DFT results

compound  space group  system  functional  remark  result
FeIn3Ti2O10  P21  (101) surface, ending in O over 2 O, from the bulk band edges  r2SCAN+U  -  electron affinity (EA) 4.25 eV
Fe0.75Ga1.25O3  R-3c  random alloy  r2SCAN+U  -  V/N 9.9 A^3/atom
RhSn2  Cmce  (110) surface, terminated by Sn over Rh  r2SCAN meta-GGA  -  change in distance of the outermost Sn atoms from the slab midplane on relaxation -0.01 Å
tetragonal Fe2B  I4/mcm  dilute Al solute  r2SCAN meta-GGA  it replaces Fe  solution energy E_sol at solute saturation 0.35 eV; misfit volume ΔV 1.0 Å³ per solute atom
C4H14Br4N2Pb  P-1  (001) surface, terminated by half a layer of Pb over 2 Br, from the bulk band edges  r2SCAN+rVV10  -  ionization potential (IP) 5.38 eV
YMn2Si2  I4/mmm  (001) surface, ending in half a plane of Y over Si  r2SCAN meta-GGA  -  change in distance of the outermost Y atoms from the slab midplane on relaxation -0.23 Å
baddeleyite (O2Zr)  -  substitutional F on the O site next to substitutional F on the O site  HSE06 hybrid DFT  -  pairing energy for F_O^+1 + F_O^+1 → (F_O-F_O)^+2 (positive means attraction) -0.17 eV; pairing energy for F_O^0 + F_O^+1 → (F_O-F_O)^+1 (positive means attraction) 0.08 eV; pairing energy for F_O^0 + F_O^0 → (F_O-F_O)^0 (positive means attraction) 0.13 eV
wurtzite AlN  P63mc  N vacancy  DD-RSH-CAM  -  300 K emission peak width (FWHM) for capture of a CBM electron by the +2 charge state 0.68 eV
B2 MnNi  Pm-3m  neutral Mn vacancy, Mn-rich  r2SCAN meta-GGA  -  formation energy before relaxation 2.12 eV; change in total magnetization -4.4 μ_B
H6LaO6P3  P-1  (101) surface, terminated by H (out of H2O) over PO, H, H, H, HO (out of H2O) and PO  r2SCAN meta-GGA  -  specific surface energy 0.15 J/m2
Al4CeGe2Pt  R-3m  (10-11) surface, terminated by Al over Ge  r2SCAN meta-GGA  -  work function Φ 4.75 eV
Li8Nb7O24Ta  R3  O vacancy, crystallographic site 9b, atomic coordinates (0.02, 0.67, 0.22)  r2SCAN with HSE06 band edges  further charges may be stable  emission bandwidth at 300 K for hole capture by a center of charge +1 0.50 eV